Computed values

Task: estimate the SG4 result for B₄Co₂NiPt [Cm] (remark: doubtful: the cell and its end members may not have kept one structure).
Answer: ΔE_mix vs. C2/m CoNiB₂ and C2/m CoPtB₂ 10.48 meV/atom